First-principles data

compound	system	theory	remark	axial ¹⁰⁷Ag hyperfine coupling b (A∥ = a + 2b) [MHz]
wurtzite zinc monoxide	complex formed by Na on the Zn site and Ag on the Zn site, charge 0, spin 1, about Cs symmetry, nucleus: Ag with 4 O at 2.06 to 2.13 Å, part of the defect and with the most spin	DD-PBE0 on HSE06 geometries	transition-metal guests' couplings missed their lab check; the orbital term is left out, and may be large	5.94